vdW-DF3-opt2 gives CaMg7O8 in P3m1 a calculated E_g of 3.4 eV.
rSCAN gives TaAu3SSe3 in R3m, No. 160 (on the lattice of Ag3TaSSe3) a calculated E_g of 0.5 eV.
PBEsol+DMFT gives vanadium(IV) telluride (VTe2) in P-6m2, No. 187 (+2% biaxial strain in the (0001) plane, other dimensions held) a calculated E_g of 0.0 eV.
HSE06 predicts that HfCo2Si2 in I4/mmm, No. 139 (+2.4% shear strain between [100] and [001]) has a calculated E_g of 0.0 eV.
HSE06 predicts that Zr3Ge2Sn in P3m1, No. 156 has a calculated E_g of 0.0 eV.
PBEsol+DMFT gives Ga2Pd2NbZr in Pm, No. 6 a calculated E_g of 0.0 eV.
GW (G0W0@r2SCAN) gives AlGa2Y2N5 in R-3m, No. 166 a calculated E_g of 1.8 eV.
LAK predicts that TiHfN2O in I4mm, No. 107 has a calculated E_g of 1.6 eV.